We ran r2SCAN on LuB12H12 [C2/c] and found that its m*_h,a is 1.7 m_0 and its b-axis hole mass m_h,b is 24 m_0.
When Lu4Zr3O12 [P-1] is calculated with r2SCAN, the effective hole mass along a direction tilted 38° from the c axis is 5.0 m_0, the effective mass of holes at 37° to the ac-plane normal is 6.1 m_0 and the valence-band hole effective mass at an angle of 16° to the reciprocal axis a* is 11 m_0.
We ran r2SCAN on Na2CaHf3O8 [R3m] and found that its hole effective mass m_h* in the (001) plane is 5.1 m_0.
When LaPtO3 [C2/m] is calculated with r2SCAN, the effective hole mass along a direction tilted 4° from the c axis is 1.4 m_0, the b-axis hole mass m_h,b is 1.9 m_0 and the valence-band hole effective mass at an angle of 4° to the reciprocal axis a* is 2.7 m_0.
When Na3Bi2ScTe6 [C2/m] is calculated with r²SCAN+rVV10, the hole effective mass at 5 degrees from the crystallographic a direction is 0.20 m_0, the b-axis hole mass m_h,b is 0.79 m_0 and the m_h at 5° to the (001) plane normal is 1.1 m_0.
When FrAgPS3 [C2/m] is calculated with r²SCAN+rVV10, the b-axis hole mass m_h,b is 1.1 m_0, the hole effective mass along a direction 12° from [10−1] is 2.6 m_0 and the hole effective mass along a direction 16° from [101] is 7.9 m_0.
When LiPr2(CN2)2F3 [C2/c] is calculated with r2SCAN, the hole effective mass perpendicular to the bc plane is 2.9 m_0, the b-axis hole mass m_h,b is 7.6 m_0 and the effective mass of holes in the c direction is 12 m_0.
When CuBe2Cl6 [C2/c] is calculated with r²SCAN+rVV10, the hole effective mass at 18 degrees from the crystallographic a direction is 4.6 m_0, the b-axis hole mass m_h,b is 13 m_0 and the m_h at 18° to the (001) plane normal is 18 m_0.
We ran r2SCAN on SrZnGe2O6 [C2/c] and found that its hole effective mass at 18 degrees from the crystallographic a direction is 2.4 m_0, its b-axis hole mass m_h,b is 10 m_0 and its m_h at 18° to the (001) plane normal is 11 m_0.
We ran r²SCAN+rVV10 on C8H14N4O4 [P-1] and found that its effective hole mass along a direction tilted 2° from the c axis is 13 m_0 and its hole effective mass along a direction 3° from [1−10] is 41 m_0.
When AgCdTeBr [R3m] is calculated with r²SCAN+rVV10, the hole effective mass m_h* in the (001) plane is 0.42 m_0 and the effective mass of holes in the c direction is 3.1 m_0.
We ran r²SCAN+rVV10 on Rb2YGaBr6 [P21/c] and found that its valence-band hole effective mass at an angle of 9° to the reciprocal axis a* is 1.0 m_0, its effective hole mass along a direction tilted 9° from the c axis is 1.1 m_0 and its b-axis hole mass m_h,b is 1.6 m_0.
When Sr3MgTa2O9 [P-3m1] is calculated with r2SCAN, the hole effective mass m_h* in the (001) plane is 1.9 m_0 and the effective mass of holes in the c direction is 1.9 m_0.
When ordered Mg0.5Cd0.5CoF4 [Cmmm] is calculated with r²SCAN+U, the m*_h,a is 48 m_0.
We ran r2SCAN on Ba6Sc2Al4O15 [P2/c] and found that its m_h at 8° to the (001) plane normal is 2.4 m_0, its hole effective mass at 8 degrees from the crystallographic a direction is 2.6 m_0 and its b-axis hole mass m_h,b is 12 m_0.
When Ca2AsP [R3m] is calculated with r²SCAN+rVV10, the hole effective mass m_h* in the (001) plane is 0.61 m_0 and the effective mass of holes in the c direction is 0.54 m_0.
We ran r²SCAN+U on Sr2Fe2O5 [Fmmm] and found that its b-axis hole mass m_h,b is 0.48 m_0 and its m*_h,a is 0.50 m_0.
We ran r2SCAN on Na5NdW4O16 [I41/a] and found that its hole effective mass m_h* in the (001) plane is 15 m_0 and its effective mass of holes in the c direction is 10 m_0.
We ran r2SCAN on ZnAsF5 [C2/c] and found that its hole effective mass along a direction 5° from [101] is 1.2 m_0, its hole effective mass along a direction 4° from [10−1] is 6.1 m_0 and its b-axis hole mass m_h,b is 19 m_0.
When Tl3PrPm2Te6 [C2/m] is calculated with r²SCAN+rVV10, the out-of-plane hole effective mass (⊥ ab) is 0.19 m_0, the b-axis hole mass m_h,b is 0.25 m_0 and the m*_h,a is 0.25 m_0.
When Li7N2Cl [R-3m] is calculated with r2SCAN, the hole effective mass m_h* in the (001) plane is 1.1 m_0.
When KLa2NbO6 [C2/m] is calculated with r2SCAN, the b-axis hole mass m_h,b is 3.6 m_0, the m*_h,a is 5.8 m_0 and the out-of-plane hole effective mass (⊥ ab) is 30 m_0.
We ran r²SCAN+rVV10 on Ba2MgS2Cl2 [I4/mmm] and found that its hole effective mass m_h* in the (001) plane is 0.62 m_0.
We ran r2SCAN on KCdZn2(BO3)2F [P-31c] and found that its hole effective mass m_h* in the (001) plane is 2.5 m_0 and its effective mass of holes in the c direction is 37 m_0.